Calculated properties

Crystal  System  Method  Remark  Result
a-InGaZnO4 (low density, 5.24 g/cc)  Zn atom (bonded to 3 O at 1.86 to 1.93 Å), defect-free, quenched sample 1  r²SCAN  such values missed their lab check; a learned potential made the glass  QCC C_Q for Zn-67 50.1 MHz; quadrupole asymmetry parameter η 0.44
a-InZnO (In:Zn = 1:3)  O atom (of a hydroxyl; neighbours Zn at 2.05 Å (which has 4 O), In at 2.21 Å (6 O), Zn at 2.25 Å (5 O); H at 0.989 Å; 0.99 Å from the defect) at interstitial H (charge -1; as a hydroxyl; nearest metals Zn at 2.0 Å, Zn at 2.2 Å, Zn at 2.6 Å, In at 2.6 Å and Zn at 2.7 Å)  HSE06 ΔSCF on r²SCAN geometries  a learned potential made the glass; it may ionize in a larger cell; metals trap two of the electrons, and in HSE06 such forms are almost never as stable as charge +1; without the cell's charged background, about 0.2 eV higher per unit of positive charge  ΔEB(O 1s) with respect to the pristine-film O average 0.49 eV